{"compound": "K2PtICl3", "space_group": "Amm2", "method": "r2SCAN with spin–orbit coupling", "spin splitting of the valence band [meV]": 14, "valence-band spin-splitting strength α_v [eV Å]": 0.14, "conduction-electron spin splitting [meV]": 0.00}
{"compound": "Ru3 Ta1", "space_group": "R3̄m", "method": "r2SCAN", "mean Bader basin volume V_Bader of Ta [Å^3]": 12.3, "mean Bader basin volume V_Bader of Ru [Å^3]": 15.3}
{"compound": "LiBa2LaTe4", "space_group": "P2/m", "method": "r2SCAN+rVV10", "E above hull [meV atom⁻¹]": 73, "E_coh [eV per atom]": 4.34, "theoretical density [g/cm³]": 5.15, "formation enthalpy with spin-orbit coupling [eV per atom]": -1.794}
{"compound": "Ru1 V2 W1", "space_group": "P4/mmm", "method": "r2SCAN", "N(E_F) including spin-orbit coupling [per eV per atom]": 0.42, "cohesive energy including spin-orbit coupling [eV per atom]": 6.00}